1. low quartz (silica), complex formed by a Zr-for-Si substitution and Na at an interstitial site, charge +1: r²SCAN q_Bader(O) for one atom 3.4 Å from the defect center -1.64 e, q_Bader(O) for one atom 3.5 Å from the defect center -1.64 e, q_Bader(O) for one atom 3.6 Å from the defect center -1.64 e, average Bader charge of 2 Si atoms 3.7 Å from the defect center 3.25 e, q_Bader(Si) for one atom 4.0 Å from the defect center 3.25 e, q_Bader(Si) for one atom 4.1 Å from the defect center 3.26 e